DFT results

With HSE06 hybrid DFT, we obtain for zinc aluminum telluride in Pc a Δn at 193 nm (HSE06 bands) of 0.209 and a HSE06 refractive index at 193 nm of 1.93.
Calculations on AgZnF₅ in C2/c (wavelength: 193) with HSE06 hybrid DFT yield a Δn at 193 nm (HSE06 bands) of 0.355.
Calculations on YCr(BO3)2 in R-3 with HSE06 hybrid DFT yield a Δn at 193 nm (HSE06 bands) of 0.169 and a HSE06 refractive index at 193 nm of 2.24.